| formula | functional | volume [Å³/atom] |
|---|---|---|
| Ti2GaN MAX phase | r2SCAN+D4 | 12.8 |